DFT results

We ran BEEF-vdW on the neutral point defect Zn_Cu (site 2 of 2) in hexagonal Cu₆ZnAl (space group No. 187) (24-atom cell, from the pure elements) (remark: doubtful: it includes the strain energy of another functional's geometry) and found that its formation energy is 0.20 eV.

We ran PBEsol+D3(BJ) on the neutral point defect V_H (site 2 of 4) in α′-AlH₃ (72-atom cell, Al-rich) (remark: doubtful: it includes the strain energy of another functional's geometry) and found that its formation energy is 1.37 eV.

We ran hybrid DFT (HSE06) on a neutral O interstitial in Sc6InN7 (space group R-3) (28-atom cell, from the pure elements) (remark: doubtful: it includes the strain energy of another functional's geometry) and found that its formation energy is 1.05 eV.

When the neutral point defect Pt_Ga in tetragonal Pt₄GaSn (space group No. 123) (24-atom cell, from the pure elements) is calculated with MACE-MPA-0 (machine-learned potential), the formation energy is 2.63 eV.

We ran PET-OMat-S (machine-learned potential) on the neutral point defect V_Hf (site 2 of 2) in rhombohedral Hf₂TaAlC₃ (space group No. 160) (28-atom cell, from the pure elements) and found that its formation energy is 7.02 eV.

We ran DFT (r2SCAN) on a neutral H interstitial in HgZn4Se2Te3 (space group Cm) (30-atom cell, from the pure elements) and found that its formation energy is 1.58 eV.

When the neutral point defect V_Au in tetragonal AuSn₃Sb₂ (space group No. 139) (30-atom cell, from the pure elements) is calculated with PET-OMat-S (machine-learned potential), the formation energy is 0.69 eV.

We ran DFT-PBEsol on the neutral point defect Liᵢ in monoclinic NaTlCdTe₂ (space group No. 12) (30-atom cell, from the pure elements) (remark: doubtful) and found that its formation energy is -0.34 eV.

We ran hybrid DFT (HSE06) on a neutral Al vacancy in Ti3AlN2 (space group P63/mmc) (48-atom cell, from the pure elements) (remark: doubtful: it includes the strain energy of another functional's geometry) and found that its formation energy is 3.55 eV.

We ran DFT (r2SCAN) on the neutral point defect Oᵢ in tetragonal Mg₈In (space group No. 139) (27-atom cell, Mg-rich) and found that its formation energy is -4.23 eV.

When the neutral point defect V_Ga (12-fold site) in triclinic AgGa₄Al₃ (space group No. 2) (32-atom cell, from the pure elements) is calculated with hybrid DFT (HSE06) (remark: doubtful: it includes the strain energy of another functional's geometry), the formation energy is -0.05 eV.

When the neutral point defect V_S in trigonal HfSnS₂Te₂ (space group No. 164) (24-atom cell, from the pure elements) is calculated with DFT (r2SCAN) (remark: doubtful: it includes the strain energy of another functional's geometry), the formation energy is 1.82 eV.